First-principles data

formula & symmetry & system & method & remark & result \\
\hline
C11b MoSi2(110) with a flat, clean surface & - & in-plane cell area 142 Å² & DFT (r2SCAN) & not checked against measurements & fraction of reflected electrons that keep their in-plane wavevector 1; fraction of electrons reflected into another band 0.00 \\
first saddle point along the Si–N bond-breaking path for Si(CH$_3$)(OH)$_2$-NHSiH$_3$ (SiCN cluster model) + F⁻ in water & - & 3 further explicit waters, etchant at 1 mol/L, associative path; at this point: Si-F forms & B3LYP-D4/C-PCM & - & Si-N distance (bond to the leaving group) 1.751 Å; magnitude of the imaginary frequency 125 cm-1; Si-F distance (forming bond) 2.212 Å; angle between the forming bond and the bond to the leaving group 82 degrees \\
cleavage of the Sb(NH$_2$)–NH$_2$ bond in gas-phase Sb(NH$_2$)$_2$ & - & - & r²SCAN-D4//ωB97X-D3(BJ) & not checked against measurements; a ground state's spin is unsure & bond dissociation energy at 0 K 2.49 eV \\
gas-phase silylation TiCpCl3 + Si2H6 → Ti(SiH3)CpCl2 + SiH3Cl & - & - & r²SCAN-D4//ωB97X-D3(BJ) & not checked against measurements & reaction enthalpy at 298 K 63.3 kJ/mol \\
a-InGaZnO (In:Ga:Zn = 2:1:2) & - & Ga atom (bonded to 4 O at 1.82 to 1.86 Å), defect-free, melt-quenched sample 2 & r²SCAN with semicore states & such values missed their lab check; a learned potential made the glass & quadrupole coupling C_Q of ⁷¹Ga 13.0 MHz \\
monoclinic HfO2 & P21/c & Ru on Hf's site, net spin 1 μB at charge -1 and 0 μB at charge -2 & HISS & such values missed their lab check & vertical emission energy if radiative (electron capture at charge -1) 0.88 eV; vertical photoionization energy (electron release from charge -2) 2.87 eV \\
clean (110) surface of tungsten & - & reaction Hf(NMe2)4 → Hf(NMe2)3* + NMe2* (Hf(NMe2)4 = tetrakis(dimethylamido)hafnium) at a full inhibitor layer of butanal (bound by butanal → C4H7O* + ½ H2; 4.0 per nm²), 1.48 nm² supercell & optB88-vdW//r²SCAN+rVV10 & not checked against measurements; a higher saddle may lie on the way; the inhibitors move aside, over an unknown barrier & transition-state energy (relative to the separated reactants) 2.58 eV; activation barrier (from the adsorbed state) 3.49 eV; shift of the transition-state energy by the inhibitor (inhibited less uninhibited surface, each at its best site) 5.54 eV \\
the gas-phase reaction MoO(OiPr)4 → MoO(OH)(OiPr)3 + propene & - & - & transition-state theory on PBE0-D3(BJ) & not checked against measurements & log10 of the high-pressure rate constant in s⁻¹ (200 °C) -10.2; log10 of the high-pressure rate constant in s⁻¹ (300 °C) -5.9; log10 of the high-pressure rate constant in s⁻¹ (400 °C) -2.9 \\
amorphous Si3N4 with 4.3 NH2 and 4.3 NH per nm² & - & bis(ethylcyclopentadienyl)ruthenium adsorbed on a full inhibitor layer of 2,2,6,6-tetramethyl-3,5-heptanedione (enol) (bound by Hthd + NH2* → C11H19O2* + NH3; 1.7 per nm²), less one molecule per cell,, 1.16 nm² cell & transition-state theory on r²SCAN+rVV10 & not checked against measurements; crowded by its periodic images; one patch of a glass that a learned potential made; the reference layer relaxed to a lower form; the slab has a lower form; with estimated vibrations & Arrhenius activation energy of molecular desorption (250 °C) 0.93 eV; log10 of the prefactor of molecular desorption in s⁻¹ (250 °C) 18.2; log10 of the rate constant of molecular desorption in s⁻¹ (150 °C) 7.1; log10 of the rate constant of molecular desorption in s⁻¹ (250 °C) 9.3; log10 of the rate constant of molecular desorption in s⁻¹ (350 °C) 10.7 \\
Y-doped wurtzite AlN (16.7% of cations replaced), dopants in full columns along [0001] & - & no external stress, supercell composition Al$_{40}$Y$_8$N$_{48}$, one polar domain & DFT (r2SCAN) & the same calculation in r2SCAN+rVV10 missed its lab check & piezoelectric constant d33 7.2 pm/V; piezoelectric constant d31 -3.1 pm/V; piezoelectric constant d15 -3.7 pm/V; piezoelectric constant d33,f of a clamped film (along c) 5.11 pm/V \\
GaN(10-10), with one NH2 on each top Ga and one H on each top N & - & surface Ga atom (bonded to 3 N, and to N of the adsorbate; 1.8 Å below the adsorbate-free surface's top heavy atom) beside the adsorbed product of the step NH2* + aniline → NHPh* + NH3, coverage 1.01 per nm² & r²SCAN ΔSCF on r²SCAN+rVV10 geometries & its lab check passed, but had no case like this; its calibration, in a metal, may not carry over; the product may have lower forms & core-level Ga 2p3/2 binding energy (from the vacuum level of the adsorbate-free surface, calibrated to one measured line) 1121.13 eV \\
H-transfer step from adsorbed CCHC(C)CHO to the Ru(10$\bar{1}$1) surface, CCHC(C)CHO* → CCHC(C)CO* + H* & - & - & rev-vdW-DF2 & - & C-H distance in the transition state (breaking bond) 1.60 Å; magnitude of the transition state's imaginary frequency (rigid slab) 798 cm-1; net Bader charge on the adsorbate in the transition state -1.60 e; zero-point correction to the forward barrier -0.21 eV \\